First-principles data

| Formula | Space group | System | Functional | Result |
|---|---|---|---|---|
| Al₂Ge₂O₇ | P2₁/c | (010)-oriented surface, slab thickness = 4.8 Å | LDA | calculated E_g 3.0 eV |
| Ga₂Se₂Te | I4₁md | As(Te) center, 1/6 substitution | GGA-PBEsol | net spin magnetic moment per cell 1 μ_B; largest on-site spin moment 0.402 μ_B |